DFT results

gaseous SiH2(iPr), name: dihydrido(isopropyl)silicon
functional: PBE0-D3(BJ)//ωB97X-D3(BJ)
remark: this method's mean absolute error is over its lab check's limit
adiabatic electron affinity (EA_a): 1.15 eV

gaseous TaF3(OtBu), name: (tert-butoxo)trifluorotantalum
functional: ωB97M-V//ωB97X-D3(BJ)
remark: not checked against measurements
adiabatic electron affinity (EA_a): 1.48 eV

gaseous CH3CH2CH2O
functional: ωB97M-V//ωB97X-D3(BJ)
remark: not checked against measurements
adiabatic electron affinity (EA_a): 1.63 eV

gaseous Mo(iPrCp)2H2, name: dihydridobis(isopropylcyclopentadienyl)molybdenum
functional: PBE0-D3(BJ)//ωB97X-D3(BJ)
remark: not checked against measurements; the ion is at best metastable
adiabatic electron affinity (EA_a): -0.49 eV
anion VDE: 0.65 eV

gaseous HfCl2(NC4H8), name: dichloro(pyrrolidino)hafnium
functional: ωB97M-V//ωB97X-D3(BJ)
remark: not checked against measurements
adiabatic electron affinity (EA_a): 0.85 eV

gaseous TaF3(NHMe), name: trifluoro(methylamido)tantalum
functional: ωB97M-V//ωB97X-D3(BJ)
remark: not checked against measurements
adiabatic electron affinity (EA_a): 1.48 eV

gaseous (CH3)2NCHC(CH3)2OH
functional: ωB97M-V//ωB97X-D3(BJ)
remark: not checked against measurements
adiabatic electron affinity (EA_a): 0.21 eV

gaseous SO(OH)2, name: sulfurous acid
functional: CCSD(T)//ωB97X-D3(BJ)
remark: not checked against measurements
adiabatic EA with the anion optimized to a complex of weakly interacting fragments: 1.97 eV
VDE of the anionic complex of weakly interacting fragments: 2.05 eV

gaseous SiHF3, name: trifluorosilane
functional: ωB97M-V//ωB97X-D3(BJ)
remark: the ion is at best metastable
adiabatic electron affinity (EA_a): -0.74 eV

gaseous Ru(C6H6)(chd), name: (benzene)(1,3-cyclohexadiene)ruthenium
functional: r2SCAN-D4//ωB97X-D3(BJ)
remark: not checked against measurements; more diffuse functions might bind the anion more; the ion is at best metastable
adiabatic electron affinity (EA_a): -0.43 eV
anion VDE: 0.29 eV

gaseous Fe(NO)2, name: dinitrosyliron
functional: r2SCAN-D4//ωB97X-D3(BJ)
remark: not checked against measurements; a species has a lower electronic state than the one used; the ion may have a lower form
adiabatic electron affinity (EA_a): 1.22 eV
anion VDE: 1.95 eV

gaseous ZnH(NEt2), name: (diethylamido)hydridozinc
functional: CCSD(T)//ωB97X-D3(BJ)
remark: not checked against measurements; the ion is at best metastable
adiabatic electron affinity (EA_a): -0.38 eV
anion VDE: 0.68 eV

gaseous SiFCl2Br, name: bromodichlorofluorosilane
functional: ωB97M-V//ωB97X-D3(BJ)
remark: not checked against measurements
adiabatic electron affinity (EA_a): 0.79 eV
anion VDE: 2.80 eV

gaseous SF3, name: sulfur trifluoride
functional: PBE0-D3(BJ)//ωB97X-D3(BJ)
remark: this method's mean absolute error is over its lab check's limit
adiabatic electron affinity (EA_a): 2.77 eV

gaseous Si(nPr)F, name: fluoro(propyl)silicon
functional: ωB97M-V//ωB97X-D3(BJ)
remark: not checked against measurements
adiabatic electron affinity (EA_a): 0.37 eV

gaseous Al(OH)3, name: trihydroxoaluminium
functional: r2SCAN-D4//ωB97X-D3(BJ)
remark: not checked against measurements; the ion is at best metastable
adiabatic electron affinity (EA_a): 0.16 eV
anion VDE: 1.01 eV

gaseous AlMe2Et, name: ethyldimethylaluminium
functional: r2SCAN-D4//ωB97X-D3(BJ)
remark: not checked against measurements; the ion is at best metastable
adiabatic electron affinity (EA_a): 0.09 eV
anion VDE: 0.79 eV

gaseous Ga(allyl), name: (allyl)gallium
functional: B2GP-PLYP-D3(BJ)//ωB97X-D3(BJ)
remark: not checked against measurements; more diffuse functions might bind the anion more; the ion is at best metastable
adiabatic EA (anion rearranges during geometry optimization): -0.01 eV
vertical photodetachment energy of the anion in its rearranged form: 0.09 eV

gaseous C6H5FN (SMILES [NH]c1ccc(F)cc1)
functional: ωB97M-V//ωB97X-D3(BJ)
remark: not checked against measurements
adiabatic electron affinity (EA_a): 1.57 eV

gaseous Ru(MeCp)H, name: hydrido(methylcyclopentadienyl)ruthenium
functional: PBE0-D3(BJ)//ωB97X-D3(BJ)
remark: not checked against measurements; a ground state's spin is unsure
adiabatic electron affinity (EA_a): 0.51 eV
anion VDE: 0.74 eV

gaseous HfMe, name: methylhafnium
functional: r2SCAN-D4//ωB97X-D3(BJ)
remark: not checked against measurements; more diffuse functions might bind the anion more; the ion is at best metastable
adiabatic electron affinity (EA_a): 0.29 eV
anion VDE: 0.35 eV

gaseous CoOCl2, name: dichlorooxocobalt
functional: B2GP-PLYP-D3(BJ)//ωB97X-D3(BJ)
remark: not checked against measurements; the double hybrid and the other functionals disagree
adiabatic electron affinity (EA_a): 5.38 eV

gaseous SiH2FI, name: fluoroiodosilane
functional: ωB97M-V//ωB97X-D3(BJ)
remark: not checked against measurements
adiabatic electron affinity (EA_a): 0.42 eV
anion VDE: 2.36 eV

gaseous NMe2, name: dimethylaminyl radical
functional: r2SCAN-D4//ωB97X-D3(BJ)
remark: this method's mean absolute error is over its lab check's limit
adiabatic electron affinity (EA_a): 0.40 eV